DFT results

harmonic transition-state theory on RPBE//rev-vdW-DF2 gives CO2* dissociation to CO* + O* on C/Mo(110) with 5.3 C atoms/nm² (A = 1.12 nm²) (remark: the surface itself rearranges; the layer has a lower arrangement that the search missed) a log10 of the forward rate constant in s⁻¹ (200 °C) of 7.6, a log10 of the forward rate constant in s⁻¹ (300 °C) of 8.6 and a log10 of the forward rate constant in s⁻¹ (400 °C) of 9.4.

harmonic transition-state theory on RPBE//rev-vdW-DF2 predicts that the elementary step cyclo[C(C)CCHCHCHCH]* + O* -> cyclo[C(C)CCCHCHCH]* + OH* on the Ru(10-15) surface has a log10 of the forward rate constant in s⁻¹ (200 °C, per site at unit coverages) of -6.2, a log10 of the forward rate constant in s⁻¹ (300 °C, per site at unit coverages) of -2.8, a log10 of the forward rate constant in s⁻¹ (400 °C, per site at unit coverages) of -0.5 and a log10 of the backward rate constant in s⁻¹ (300 °C, per site at unit coverages) of 2.8.

harmonic transition-state theory on RPBE//rev-vdW-DF2 predicts that Si3H8(ads) → SiH3SiH2(ads) + SiH3(ads) on CoSi2(111) with Si termination (remark: an adsorbed state has a lower form, perhaps behind a barrier; the reactant is unbound in this method, so this means little) has a log10 of the forward rate constant in s⁻¹ (200 °C) of 1.8, a log10 of the forward rate constant in s⁻¹ (300 °C) of 3.5 and a log10 of the forward rate constant in s⁻¹ (400 °C) of 4.8.

harmonic transition-state theory on rev-vdW-DF2 predicts that the reaction CH3OH* → CH2OH* + H* on Rh(111) precovered with 9.9 CO per nm² (1.01 nm² cell) (remark: this method missed its lab check on clean surfaces' barriers; the barrier may be too high, as the path starts above the reactants' lowest state) has a log10 of the forward rate constant in s⁻¹ (200 °C) of 4.8, a log10 of the forward rate constant in s⁻¹ (300 °C) of 6.2, a log10 of the forward rate constant in s⁻¹ (400 °C) of 7.3 and a log10 of the backward rate constant in s⁻¹ (300 °C, per site at unit coverages) of 10.9.

harmonic transition-state theory on optB88-vdW//rev-vdW-DF2 predicts that the elementary step *SiClF → *SiCl + *F on the Ni/Si-terminated (010) facet of NiSi in the cell setting with b < a < c (remark: the same calculation in rev-vdW-DF2 missed its lab check on barriers) has a log10 of the forward rate constant in s⁻¹ (200 °C) of 8.5, a log10 of the forward rate constant in s⁻¹ (300 °C) of 9.2, a log10 of the forward rate constant in s⁻¹ (400 °C) of 9.7 and a log10 of the backward rate constant in s⁻¹ (300 °C, per site at unit coverages) of 6.4.

harmonic transition-state theory on RPBE//rev-vdW-DF2 gives the reaction Rh(cyclo[CCHCHCHCH])(C2H4)2* → Rh(C2H4)2* + cyclo[CCHCHCHCH]* on Si-terminated MnP-type RhSi(011) (axes b < a < c) (remark: the saddle has no imaginary mode on a rigid slab; the barrier may be too low, as DFT didn't follow the whole path) a log10 of the forward rate constant in s⁻¹ (200 °C) of 2.9, a log10 of the forward rate constant in s⁻¹ (300 °C) of 4.5, a log10 of the forward rate constant in s⁻¹ (400 °C) of 5.7 and a log10 of the backward rate constant in s⁻¹ (300 °C, per site at unit coverages) of -0.6.

harmonic transition-state theory on optB88-vdW//rev-vdW-DF2 predicts that the reaction cyclo[CH2CH2CHCHCH]* → CpH* + H* on Si-terminated hexagonal MoSi2(10-11) (remark: the same calculation in rev-vdW-DF2 missed its lab check on barriers) has a log10 of the forward rate constant in s⁻¹ (200 °C) of 4.7, a log10 of the forward rate constant in s⁻¹ (300 °C) of 6.3, a log10 of the forward rate constant in s⁻¹ (400 °C) of 7.5 and a log10 of the backward rate constant in s⁻¹ (300 °C, per site at unit coverages) of 3.6.

harmonic transition-state theory on r2SCAN+rVV10//rev-vdW-DF2 predicts that the reaction Al(N(CH3)2)2(Cp)* → Al(N(CH3)2)2* + (Cp)* on Al-terminated θ-CuAl2(001) (remark: the same calculation in rev-vdW-DF2 missed its lab check on barriers) has a log10 of the forward rate constant in s⁻¹ (200 °C) of 4.0, a log10 of the forward rate constant in s⁻¹ (300 °C) of 5.5, a log10 of the forward rate constant in s⁻¹ (400 °C) of 6.5, a log10 of the backward rate constant in s⁻¹ (300 °C, per site at unit coverages) of 5.0 and a log10 of the reaction probability per collision from the gas (300 °C) of 0.0.

harmonic transition-state theory on optB88-vdW//rev-vdW-DF2 predicts that CHCCHCHCCHO* → CHCCHCHC* + HCO* on W(110) (remark: the same calculation in rev-vdW-DF2 missed its lab check on barriers) has a log10 of the forward rate constant in s⁻¹ (200 °C) of 4.8, a log10 of the forward rate constant in s⁻¹ (300 °C) of 6.3, a log10 of the forward rate constant in s⁻¹ (400 °C) of 7.3 and a log10 of the backward rate constant in s⁻¹ (300 °C, per site at unit coverages) of 2.1.

harmonic transition-state theory on r2SCAN+rVV10//rev-vdW-DF2 predicts that the surface reaction CH2CHCH(ads) + O(ads) → CHCHCH(ads) + OH(ads) on Ni(111) (remark: the same calculation in rev-vdW-DF2 missed its lab check on barriers) has a log10 of the forward rate constant in s⁻¹ (200 °C, per site at unit coverages) of 2.3, a log10 of the forward rate constant in s⁻¹ (300 °C, per site at unit coverages) of 4.2, a log10 of the forward rate constant in s⁻¹ (400 °C, per site at unit coverages) of 5.6 and a log10 of the backward rate constant in s⁻¹ (300 °C, per site at unit coverages) of 3.6.

harmonic transition-state theory on optB88-vdW//rev-vdW-DF2 gives the elementary step Al(CH2CHCH2)(C2H5)* → Al(CH2CHCH2)* + C2H5* on CoAl(110) with mixed Al/Co termination (remark: the same calculation in rev-vdW-DF2 missed its lab check on barriers) a log10 of the forward rate constant in s⁻¹ (200 °C) of 2.2, a log10 of the forward rate constant in s⁻¹ (300 °C) of 3.9, a log10 of the forward rate constant in s⁻¹ (400 °C) of 5.1 and a log10 of the backward rate constant in s⁻¹ (300 °C, per site at unit coverages) of 6.9.

harmonic transition-state theory on optB88-vdW//rev-vdW-DF2 predicts that the reaction CH* → C* + H* on Ir(111) precovered with 7.8 CH per nm² (1.03 nm² cell) (remark: the same calculation in rev-vdW-DF2 missed its lab check on clean surfaces' barriers) has a log10 of the forward rate constant in s⁻¹ (200 °C) of 0.1, a log10 of the forward rate constant in s⁻¹ (300 °C) of 2.5, a log10 of the forward rate constant in s⁻¹ (400 °C) of 4.1 and a log10 of the backward rate constant in s⁻¹ (300 °C, per site at unit coverages) of 9.3.

harmonic transition-state theory on rev-vdW-DF2 predicts that cyclo[C(CCH3)CHCHCHCH]* → cyclo[C(CCH3)CCHCHCH]* + H* on Al/Ni-terminated NiAl(110) (remark: this method missed its lab check on barriers) has a log10 of the forward rate constant in s⁻¹ (200 °C) of 8.2, a log10 of the forward rate constant in s⁻¹ (300 °C) of 9.1, a log10 of the forward rate constant in s⁻¹ (400 °C) of 9.7 and a log10 of the backward rate constant in s⁻¹ (300 °C, per site at unit coverages) of 8.2.

harmonic transition-state theory on optB88-vdW//rev-vdW-DF2 gives CCCCC* → CCC* + C2* on Si-terminated C54-TiSi2(111) (remark: the same calculation in rev-vdW-DF2 missed its lab check on barriers; the surface itself rearranges; a much lower path may exist) a log10 of the forward rate constant in s⁻¹ (200 °C) of 0.2, a log10 of the forward rate constant in s⁻¹ (300 °C) of 2.6, a log10 of the forward rate constant in s⁻¹ (400 °C) of 4.4 and a log10 of the backward rate constant in s⁻¹ (300 °C, per site at unit coverages) of 5.7.

harmonic transition-state theory on r2SCAN+rVV10//rev-vdW-DF2 predicts that the reaction Mo(HN(CH3)2)(NH)* → Mo(NH)* + HN(CH3)2* on Mo/N-terminated β-Mo2N(001) (remark: the same calculation in rev-vdW-DF2 missed its lab check on barriers) has a log10 of the forward rate constant in s⁻¹ (200 °C) of 0.8, a log10 of the forward rate constant in s⁻¹ (300 °C) of 2.9 and a log10 of the forward rate constant in s⁻¹ (400 °C) of 4.4.

harmonic transition-state theory on r2SCAN+rVV10//rev-vdW-DF2 gives the reaction PO* → O* + P* on Al-terminated RuAl(100) (remark: the same calculation in rev-vdW-DF2 missed its lab check on barriers) a log10 of the forward rate constant in s⁻¹ (200 °C) of 7.6, a log10 of the forward rate constant in s⁻¹ (300 °C) of 8.5, a log10 of the forward rate constant in s⁻¹ (400 °C) of 9.2 and a log10 of the backward rate constant in s⁻¹ (300 °C, per site at unit coverages) of 1.1.

harmonic transition-state theory on rev-vdW-DF2 predicts that the SiF* ⟶ F* + Si* dissociation on the Si-terminated (10-12) facet of TaSi2 (remark: this method missed its lab check on barriers; the surface itself rearranges; the barrier may be too low, as DFT didn't follow the whole path; a much lower path may exist) has a log10 of the forward rate constant in s⁻¹ (200 °C) of 0.4, a log10 of the forward rate constant in s⁻¹ (300 °C) of 2.6, a log10 of the forward rate constant in s⁻¹ (400 °C) of 4.1 and a log10 of the backward rate constant in s⁻¹ (300 °C, per site at unit coverages) of 4.5.

harmonic transition-state theory on rev-vdW-DF2 predicts that Al(CH3)Br dissociation into AlBr and CH3 on the Al-terminated (110) surface of γ-TiAl (remark: this method missed its lab check on barriers) has a log10 of the forward rate constant in s⁻¹ (200 °C) of 7.9, a log10 of the forward rate constant in s⁻¹ (300 °C) of 8.6, a log10 of the forward rate constant in s⁻¹ (400 °C) of 9.1 and a log10 of the backward rate constant in s⁻¹ (300 °C, per site at unit coverages) of 11.4.

harmonic transition-state theory on optB88-vdW//rev-vdW-DF2 predicts that the reaction Si3H8* → SiH3SiH2SiH2* + H* on Si-terminated NbSi2(10-12) (remark: the same calculation in rev-vdW-DF2 missed its lab check on barriers; it probably has a faster way to split) has a log10 of the forward rate constant in s⁻¹ (200 °C) of 12.7, a log10 of the forward rate constant in s⁻¹ (300 °C) of 12.8, a log10 of the forward rate constant in s⁻¹ (400 °C) of 12.8, a log10 of the backward rate constant in s⁻¹ (300 °C, per site at unit coverages) of 5.3 and a log10 of the reaction probability per collision from the gas (300 °C) of 0.0.

harmonic transition-state theory on optB88-vdW//rev-vdW-DF2 predicts that the reaction Si2* → 2 Si* on Si-terminated PtSi(011) (axes b < a < c) (remark: the same calculation in rev-vdW-DF2 missed its lab check on barriers) has a log10 of the forward rate constant in s⁻¹ (200 °C) of 6.8, a log10 of the forward rate constant in s⁻¹ (300 °C) of 7.9, a log10 of the forward rate constant in s⁻¹ (400 °C) of 8.6 and a log10 of the backward rate constant in s⁻¹ (300 °C, per site at unit coverages) of 10.1.